Calculated properties

optB88-vdW run on WNbS2Te2 [P-6m2], W-site Ga, 1 of 4 replaced (remark: doubtful: it includes the strain energy of another functional's geometry) finished: energy of substitution = 1.08 eV
TPSS run on PdPtSi [F-43m], Pd-site Ag, 1 of 8 replaced (remark: doubtful: it includes the strain energy of another functional's geometry) finished: energy of substitution = 1.55 eV
PBE+D3(BJ) run on Al4SeS3 [P3m1], P substituting for Se, 1 in 4 finished: energy of substitution = 1.94 eV
PBEsol run on Ti2P [P31m], P-site S (site 2 of 2), 1 of 9 replaced finished: energy of substitution = 0.22 eV
PET-OMat-S (machine-learned potential) run on Ge [P-3m1], substitutional Si dopant, (0001)-oriented, in-plane biaxial strain of -2%, 1 of 36 sites doped finished: energy of substitution = 0.04 eV
PBEsol run on Al3Zr [C2/m], Al-site Zn (site 3 of 3), 1 of 24 replaced finished: energy of substitution = 0.20 eV
PBE run on Na3BN2 [P21/c], Ge substituting for B, 1 in 4 finished: energy of substitution = 3.74 eV
RPBE run on α-cristobalite GeO2 [P41212], Ge-site Bi, 1 of 8 replaced (remark: doubtful: it includes the strain energy of another functional's geometry) finished: energy of substitution = 2.87 eV
PBEsol+D3 run on K2NaInP2 [C2/c], Mg substituting for In, 1 in 4 (remark: doubtful: it includes the strain energy of another functional's geometry) finished: energy of substitution = 0.09 eV
r2SCAN run on Ga3AlN4 [P3m1], Ge substituting for N (site 3 of 4), 1 in 16 (remark: doubtful: it includes the strain energy of another functional's geometry) finished: energy of substitution = 6.01 eV
PBEsol run on Ge2HfN4 [Cc], N-site O (site 4 of 4), 1 of 16 replaced finished: energy of substitution = -1.10 eV
MACE-MPA-0 (machine-learned potential) run on TaMoS2Te2 [P3m1], As substituting for S (next to 3 Mo), 1 in 8 (remark: doubtful: it includes the strain energy of another functional's geometry) finished: energy of substitution = 1.30 eV
PBE run on Zr4H7O [P-43m], Zr-site Nb, 1 of 8 replaced finished: energy of substitution = 1.52 eV
PBE run on AuKC2N2 [R-3], K-site Sr (site 1 of 2), 1 of 6 replaced finished: energy of substitution = -0.41 eV
PBE+D3(BJ) run on AlGa5As6 [P3m1], Ga-site Hg (site 5 of 5), 1 of 15 replaced finished: energy of substitution = 1.50 eV
PET-MAD-S 1.6 (machine-learned potential) run on WSiC2 [P3m1], B substituting for C (next to 4 Si), 1 in 16 finished: energy of substitution = 1.65 eV
PBEsol run on CuAl2 [P2/m], Al-site Zn (next to 8 Al and 4 Cu), 1 of 24 replaced finished: energy of substitution = 0.07 eV
rev-vdW-DF2 run on WNbTe4 [P-6m2], Nb-site Sb, 1 of 4 replaced finished: energy of substitution = 2.49 eV
r2SCAN run on ordered Ga0.125Al0.875N [Cmmm], Al-site Cd (site 1 of 4), 1 of 14 replaced (remark: doubtful: it includes the strain energy of another functional's geometry) finished: energy of substitution = 7.18 eV
r2SCAN+rVV10 run on CsCl-type GaCo, Ga-site Cu, 1 of 16 replaced (remark: doubtful: it includes the strain energy of another functional's geometry) finished: energy of substitution = 0.60 eV
r2SCAN run on Nb5TaN6 [Cm], Nb-site Sn (site 1 of 5), 1 of 15 replaced finished: energy of substitution = 5.50 eV
PBE run on tetragonal WSi2, Si-site As, 1 of 18 replaced (remark: doubtful: it includes the strain energy of another functional's geometry) finished: energy of substitution = 1.35 eV
PBE run on MnP-type NiSi, Si-site As, 1 of 16 replaced finished: energy of substitution = 0.74 eV
optB88-vdW run on Sn3CGe2 [P3m1], Sn-site Al (next to 4 Ge), 1 of 12 replaced (remark: doubtful: it includes the strain energy of another functional's geometry) finished: energy of substitution = -0.53 eV